Na<sub>2</sub>HfTeO<sub>6</sub> in R-3 by GGA-PBEsol => ε(0) 24.6
ordered CuIn<sub>0.5</sub>Al<sub>0.5</sub>Se<sub>0.5</sub>S<sub>1.5</sub> in P1 by GGA-PBEsol (remark: doubtful) => ε(0) 11.4
RbLiHgSe<sub>2</sub> in I-4m2 by GGA-PBEsol (remark: doubtful) => ε(0) 14.8
La<sub>3</sub>O<sub>4</sub>I in P4/mmm by SG4 => ε(0) 18.1
InGaAl2P4 in Cm, -4.5% biaxial strain in the (001) plane by GGA-PBEsol (remark: doubtful) => ε(0) 11.7
thortveitite-type In2Ge2O7 in C2/m, +1.5% biaxial strain in the (001) plane, other dimensions held by r²SCAN => ε(0) 15.6
MgZn<sub>2</sub>Se<sub>3</sub> in Cmc2<sub>1</sub> by r²SCAN => ε(0) 8.4
pyrochlore lutetium hafnate by r²SCAN => ε(0) 58.1
LiIrS<sub>2</sub> in P-3m1 by r²SCAN => ε(0) 14.6
Ga<sub>2</sub>AlP<sub>2</sub>As in P3m1 by GGA-PBEsol => ε(0) 12.6
NaLaTe<sub>2</sub> in R-3m by r2SCAN+D3(BJ) => ε(0) 13.8
m-lanthanum niobate, -0.8% axial strain in the [001] direction by r²SCAN => ε(0) 24.0; vs experimental value: unstrained LaNbO4 (C2/c): static permittivity = 19.3 (microwave dielectric ceramic)
Cs<sub>2</sub>GeF<sub>2</sub>Cl<sub>4</sub> in I4/mmm, (001)-plane biaxial strain: +2% by r²SCAN => ε(0) 5.8
Zn<sub>6</sub>SSe<sub>2</sub>Te<sub>3</sub> in Pm by GGA-PBEsol (remark: doubtful) => ε(0) 11.1
potassium azide in R-3m, +6.75% shear, axes [1-100] and [11-20] by r²SCAN => ε(0) 4.2; vs experimental value: unstrained KN3 (I4/mcm): static permittivity = 6.9
Cs2BiOF5 in I4mm, on the lattice of Cs2SbOF5 by GGA-PBEsol => ε(0) 6.3
Zn<sub>4</sub>InGaO<sub>7</sub> in P6<sub>3</sub>/mmc, +3% axial strain in the [1-100] direction by r²SCAN => ε(0) 10.4
Mg<sub>3</sub>Te<sub>2</sub>S in Cc, (001)-plane biaxial strain: +1.5% by GGA-PBEsol => ε(0) 8.1
Na4AuI2Cl in P2/m by r²SCAN => ε(0) 7.6
ordered Hf<sub>0.75</sub>Ti<sub>0.25</sub>O<sub>2</sub> in C2/m, under biaxial strain of -2.4% in the (001) plane, other dimensions fixed by r2SCAN+D3(BJ) => ε(0) 38.2
BaPbBO3Br in P3, -1.2% biaxial strain in the (0001) plane by r²SCAN => ε(0) 9.0
Zn<sub>4</sub>AsPN<sub>6</sub> in Cm, (010)-plane biaxial strain: -1% by r²SCAN => ε(0) 10.4
LuNbO4 in Cmc21 by r²SCAN => ε(0) 29.9; vs experimental value: LuNbO4 (C2/c): static permittivity = 17.4 (ceramic, microwave frequency (GHz))
cadmium telluride, +2.25% shear, axes [001] and [110] by GGA-PBEsol (remark: doubtful) => ε(0) 12.0; vs experimental value: unstrained CdTe (zincblende, F-43m): static permittivity = 10.2 (300 K)